r2SCAN run on cubic diamond (C), Fe_i, q = -2 finished: Fe self-force constant along the softest principal axis = 39.5 eV/Å², middle eigenvalue of the on-site force-constant matrix of Fe = 56.2 eV/Å², on-site force constant of Fe along the stiffest direction = 81.0 eV/Å²
PBEsol run on MgO (space group Fm-3m), Fe_Mg, charge state +1, 5 unpaired electrons finished: Fe self-force constant (same in all directions) = 13.4 eV/Å²
HSE06 run on 4H-SiC (space group P63mc), interstitial Fe, 4H polytype, neutral, 2 unpaired electrons (remark: from a small supercell, whose images affect the defect strongly) finished: Fe self-force constant along the softest principal axis = 12.5 eV/Å², middle eigenvalue of the on-site force-constant matrix of Fe = 22.5 eV/Å², on-site force constant of Fe along the stiffest direction = 24.1 eV/Å²
PBEsol run on ZB InAs, Fe_In, charge state 0, 5 unpaired spins (remark: the host's gap nearly or wholly closes in this functional) finished: Fe self-force constant (same in all directions) = 8.2 eV/Å²
HSE06 run on wurtzite AlN (space group P63mc), Fe on Al's site, charge +1, 4 unpaired electrons (remark: one k-point may split these falsely by several percent) finished: Fe self-force constant along the softest principal axis = 17.6 eV/Å², middle eigenvalue of the on-site force-constant matrix of Fe = 21.9 eV/Å², on-site force constant of Fe along the stiffest direction = 22.0 eV/Å²
r2SCAN run on α-Al2O3 (space group R-3c), interstitial Fe, charge +2 finished: Fe self-force constant along the softest principal axis = 36.2 eV/Å², middle eigenvalue of the on-site force-constant matrix of Fe = 36.2 eV/Å², on-site force constant of Fe along the stiffest direction = 39.2 eV/Å²
HSE06 run on rutile SnO2 (space group P42/mnm), Fe_i, charge state +3, 5 unpaired electrons finished: Fe self-force constant along the softest principal axis = 6.9 eV/Å², middle eigenvalue of the on-site force-constant matrix of Fe = 15.2 eV/Å², on-site force constant of Fe along the stiffest direction = 35.7 eV/Å²
PBEsol run on GaInZnO4 (space group R3m), Fe_In, ordered configuration, +2 charge state, 3 unpaired spins (remark: its small supercell probably lowers the symmetry) finished: Fe self-force constant along the softest principal axis = 17.5 eV/Å², middle eigenvalue of the on-site force-constant matrix of Fe = 22.4 eV/Å², on-site force constant of Fe along the stiffest direction = 22.5 eV/Å²
PBEsol run on zinc-blende AlAs (space group F-43m), Fe_Al, charge state 0, 5 unpaired spins finished: Fe self-force constant (same in all directions) = 9.0 eV/Å²
PBEsol run on zinc-blende GeSi (space group F-43m), interstitial Fe, ordered model, neutral, 2 unpaired electrons (remark: from a small supercell, whose images affect the defect strongly) finished: Fe self-force constant (same in all directions) = 4.5 eV/Å²